We ran DFT-r2SCAN on the neutral Vac(In) defect (next to 3 Ag, 3 Au and 6 In) in Ag₄Au₅In₃ (space group Cm, #8) (36-atom host supercell) and found that its largest shift of a host atom is 0.413 Å.
When ClHOSr(112̄0) surface (space group P6₃mc, #186) (8.2 Å thin film) is calculated with HISS, the calculated smallest direct gap is 6.496 eV.
We ran DFT-r2SCAN on AlAs₆In₅ (space group R3, #146) and found that its lattice constant a is 7.370 Å and its lattice constant c is 20.99 Å.
When Cd₃Mg₃Se₅Te (space group P3m1, #156) is calculated with DFT-r2SCAN, the lattice constant a is 4.333 Å and the lattice constant c is 21.09 Å.
When B₂CV₅ (space group I4/mcm, #140) is calculated with DFT-HSE06, the energy of formation is -0.7 eV per atom.
When Co₂NiW (space group I4̄m2, #119) is calculated with DFT-r2SCAN, the density of states within about 0.2 eV of the Fermi level is 0.667 states/eV per atom, the mean Fermi velocity is 2.687 10⁵ m/s, the spin polarisation near the Fermi level is 9.20 % and the largest spin moment on one atom is 1.477 μB.
We ran DFT-r2SCAN on the neutral Vac(Al) defect (next to 1 As and 3 P) in AlAs₂Ga₂P (space group P3m1, #156) (48-atom host supercell) (remark: doubtful: the moment doesn't fit the electron count, so bands are partly filled on this k-mesh) and found that its net spin moment of the cell is 1.665 μB and its largest spin moment on one atom is 0.251 μB.
When FeNb₆Sn₂ (space group P31m, #157) is calculated with WC, the density of states within about 0.4 eV of the Fermi level is 0.804 states/eV per atom.
We ran DFT-PBEsol on HgPb₂S₃ (space group C2/m, #12) and found that its bulk modulus is 48 GPa.
We ran DFT (LDA) on Ge₂NpPd₂ (space group I4/mmm, #139) and found that its density of states within about 0.2 eV of the Fermi level is 2.259 states/eV per atom, its spin polarisation near the Fermi level is 67.28 % and its largest spin moment on one atom is 3.519 μB.
We ran DFT-PBEsol on Mo₂NbW₃(001) surface (space group Imma, #74) (9.0 Å thin film) and found that its surface energy is 3.2 J/m².
When ordered TlCl₀.₆Br₀.₄ (space group C2/m, #12) is calculated with r²SCAN+SOC (remark: doubtful: it includes the strain energy of another functional's geometry), the energy of formation is -1.0 eV per atom.
When the neutral Sc(As) defect in ordered Sc₅Sb₁.₅As₁.₅ (space group P6̄2m, #189) (32-atom host supercell) is calculated with DFT-r2SCAN, the density of states within about 0.4 eV of the Fermi level is 0.854 states/eV per atom.
We ran DFT-HSE06 on AsF₆In(112̄0) surface (space group R3̄, #148) (7.6 Å thin film) and found that its calculated band gap is 5.5 eV.
We ran DFT-PBEsol on the (11-20) surface of PdNiCuIn2 (space group P3m1) (6.4 Å film) and found that its surface energy is 1.2 J/m².
We ran DFT-PBEsol on ilmenite nickel(II) titanate(112̄0) surface (space group R3̄, #148) (7.5 Å thin film) (remark: not the ground state) and found that its largest spin moment on one atom is 1.515 μB.
We ran HSE06+D3 on ordered Hf₀.₂₅Zr₀.₇₅Se₃ (space group Cm, #8) and found that its mean distance from Hf to its 8 nearest neighbours is 2.748 Å and its mean distance from Zr to its 8 nearest neighbours is 2.766 Å.
We ran HSE06+D3(BJ) on the Pd(Nb) defect in 1T-niobium disulfide (on 1 of 9 sublattice sites) and found that its density of states within about 0.4 eV of the Fermi level is 0.348 states/eV per atom.
When Se substituting for S (next to 1 Ag and 3 Ni) in Ni6AgS8 (space group R-3) (1 in 16) is calculated with r²SCAN+SOC, the density of states within about 0.4 eV of the Fermi level is 0.531 states/eV per atom.
We ran r²SCANh on the Zn(Ca) defect in orthorhombic calcium metagermanate perovskite (12.5% Zn substitution) and found that its calculated widest gap near the Fermi level is 3.839 eV and its calculated gap between filled and empty levels is 3.839 eV.
We ran SevenNet-l3i5 (machine-learned potential) on SnHfSi2O7 (space group C2) and found that its energy of formation is -2.7 eV per atom.
When CN₄Zr₅(010) surface (space group Immm, #71) (4.6 Å thin film) is calculated with DFT-r2SCAN, the surface energy is 1.7 J/m².
We ran EAM (force field) on Co2PtPd (space group P4/nmm) and found that its bulk modulus is 203 GPa.
We ran MACE-MPA-0 (machine-learned potential) on CoIrPd₆Zn₈ (space group I4/mmm, #139) (remark: doubtful: it relaxed to a cell whose proportions differ from the given one's by over 8%) and found that its bulk modulus is 132 GPa.
We ran MACE-MPA-0 (machine-learned potential) on the S(O) defect in CsO₃RbSn₂ (space group R3̄m, #166) (on 1 of 12 sublattice sites) and found that its substitution energy is 2.2 eV.
When FeGeRuTi (space group F4̄3m, #216) is calculated with DFT-r2SCAN (remark: doubtful), the mean electron mass is 1.27 electron masses.
When As₂In₅NSb₂ (space group Cm, #8) is calculated with DFT-HSE06, the calculated band gap is 0.0 eV.
When Au₆SiSr(101̄0) surface (space group R3̄m, #166) (3.9 Å thin film) is calculated with DFT-PBEsol, the work function is 4.3 eV.
When CuMg₃Si₂Y₃(101̄0) surface (space group P6̄2m, #189) (18.5 Å thin film) is calculated with DFT-r2SCAN, the work function is 3.0 eV.
When 1T-TiS2 (space group P-3m1) is calculated with rev-vdW-DF2, the calculated band gap is 0.0 eV. Experimentally, it has a band gap of 0.3 eV (CdI2 type, single crystal).
We ran TM on the (100) surface of Cs2SnCl2At2 (space group I4/mmm) (13.9 Å film) (remark: doubtful: it includes the strain energy of another functional's geometry) and found that its surface energy is 0.2 J/m².
When the Sc(Ta) defect (next to 2 Mo, 2 Ta and 4 W) in Mo₂Ta₃W₃ (space group Amm2, #38) (on 1 of 12 sublattice sites) is calculated with DFT-PBEsol, the density of states within about 0.4 eV of the Fermi level is 0.652 states/eV per atom.